| Formula | Space group | Case | Method | Calculated smallest direct gap [eV] |
|---|---|---|---|---|
| indium phosphate (InPO₄) | No. 152 | sheared by +1.5% between the [11̄00] and [112̄0] axes | HSE06@PBE | 5.102 |